Computed values

BN [F-43m], C on N's site next to a vacancy of B, charge 0, spin 1, about C3v symmetry, nucleus: B with 4 N at 1.53 to 1.58 Å, 1.53 Å from the atom with the most spin, mean of 3 alike / PBEsol on HSE06 geometries / isotropic component of the boron-11 hyperfine interaction: -5.74 MHz / A_dip(¹¹B) (A∥ = A_iso + 2A_dip): 0.97 MHz / spin-up minus spin-down electron count in the atom's Voronoi cell: -0.001 electrons